With r2SCAN shifted to the HSE06 gap, we obtain for Sr2CuO3 (strontium copper oxide) (Immm) a theoretical E_onset − Eg of 0.33 eV, a lowest photon energy with direct absorption coefficient α_dir ≥ 10 μm⁻¹ of 3.45 eV, an α_dir(589 nm) of 0.00 per μm and a theoretical maximum power conversion efficiency of a 0.5 μm thick solar cell from direct absorption of 1.3 %.

With r2SCAN shifted to the HSE06 gap, we obtain for NaIrF5 (C2/c) a theoretical E_onset − Eg of 0.02 eV, a lowest photon energy with direct absorption coefficient α_dir ≥ 10 μm⁻¹ of 4.14 eV, an α_dir(589 nm) of 0.00 per μm and a theoretical maximum power conversion efficiency of a 0.5 μm thick solar cell from direct absorption of 8.1 %.

Calculations on K2Al2Sb3 (P21/c) with r2SCAN+rVV10 shifted to the HSE06 gap yield a theoretical E_onset − Eg of 0.32 eV, a lowest photon energy with direct absorption coefficient α_dir ≥ 10 μm⁻¹ of 2.50 eV, an α_dir(589 nm) of 2.9 per μm and a theoretical maximum power conversion efficiency of a 0.5 μm thick solar cell from direct absorption of 21.0 %.

Calculations on AuS (gold sulfide) (C2/m) with r2SCAN+rVV10 shifted to the HSE06 gap yield a theoretical E_onset − Eg of 0.93 eV, a lowest photon energy with direct absorption coefficient α_dir ≥ 10 μm⁻¹ of 1.99 eV, an α_dir(589 nm) of 14 per μm and a theoretical maximum power conversion efficiency of a 0.5 μm thick solar cell from direct absorption of 10.2 %.